First-principles data

a dielectric-dependent hybrid with spin–orbit coupling predicts that the interface of CaTiO3 with LaAl0.75Lu0.25O3 on SrTiO3(001) has a calculated first layer's gap of 3.834 eV and a calculated second layer's gap of 6.045 eV.

HSE06 with spin–orbit coupling gives the interface of In0.3125Al0.4375Ga0.25N with GaN on GaN(0001) a calculated first layer's gap of 2.752 eV and a calculated second layer's gap of 3.223 eV.